Simulation summary

Q: What does r2SCAN meta-GGA give for a (10-11) slab of HfTiN2 in R-3m, No. 166 (a half-occupied layer of Ti termination above N)?
A: The mean in-plane tensile surface stress is 0.6 N/m.

Task: estimate the r2SCAN+rVV10 result for a (001) slab of HIO3 in P212121, No. 19 (O termination above I).
Answer: mean in-plane tensile surface stress 0.6 N/m

Task: estimate the r2SCAN meta-GGA result for the (010) surface of Sr(AsF6)F in P-1 (ending in F over F).
Answer: mean in-plane tensile surface stress 0.7 N/m

Task: estimate the r2SCAN meta-GGA result for a (102) slab of BaPr2MnS5 in I4/mcm, No. 140 (Pr termination above S) (remark: 4f levels left out).
Answer: mean in-plane tensile surface stress 0.3 N/m